DFT results

* ordered Al₀.₁₂₅In₀.₈₇₅ (space group P6̄m2): vdW-DF3-opt1 (remark: doubtful: it includes the strain energy of another functional's geometry) mixing energy relative to Al and In in the P63/mmc structure 57.21 meV per atom